Q: What does r²SCAN give for the (101) surface of KZr2N3 in I4/mmm?
A: The VBM depth below vacuum is 3.12 eV.

Q: What does r²SCAN give for Ag1 Nb3 O12 Th2 in C2/c?
A: The bulk modulus is 117 GPa.

Q: What does r²SCAN give for Ge1 Pd6 Ti1 in Fm-3m?
A: The Wulff-shape surface energy Σγ_hkl A_hkl/ΣA_hkl is 1.61 J/m², the largest {hkl} Wulff area fraction is 42 %, the ECS flatness is 1, the particle elongation (Gibbs–Wulff construction) is 1, the particle sphericity from the Wulff construction is 0.96 and the 5 nm particle formation energy is -0.281 eV atom⁻¹.

Q: What does r²SCAN give for an interstitial hydrogen atom (H_i) in C3 Sc2 V2 in C2/m?
A: The interstitial hydrogen binding energy is 0.90 eV, the relaxation volume of one H interstitial is -0.5 Å³ and the M_tot(host cell + one H atom) − M_tot(host cell) is 0.00 μ_B.

Q: What does HSE06 give for As1 Cs8 Li1 S16 Zn10 in P1?
A: The theoretical band gap Eg is 3.06 eV.

Q: What does r²SCAN+rVV10 give for Bi3 Na3 S2 Se4 in P-3m1?
A: The calculated density is 5.88 g/cc, the ΔE vs. competing phases is 5 meV per atom and the energy of cohesion is 3.19 eV atom⁻¹.

Task: estimate the r²SCAN result for Ga2 O12 Si3 Yb3 in Ia-3d.
Answer: E_f -2.92 eV atom⁻¹

Task: estimate the r²SCAN result for the (0001) surface of NaHf3N4 in R-3m.
Answer: work function Φ 2.50 eV